DFT results

GGA-PBEsol run on Pb6S5 (space group C2/m) (remark: without LO-TO splitting) finished: highest phonon wavenumber at q = 0 (without LO–TO splitting) = 229 cm-1
MACE-MPA-0 (machine-learned potential) run on rhombohedral Ti3Se (space group #167) finished: elastic tensor component C11 = 139.2 GPa, elastic tensor component C12 = 101.1 GPa, elastic tensor component C13 = 71.58 GPa, elastic tensor component C33 = 107.2 GPa, elastic tensor component C44 = 3.57 GPa
GGA-PBEsol run on orthorhombic La2ZrScGe2 (space group #71), at 8 GPa finished: lowest ω_opt(Γ) (< 0 if imaginary) = 61.97 cm-1
GGA-PBEsol run on ScZrRuIr (space group F-43m) finished: volume per atom = 16.6 Å³/atom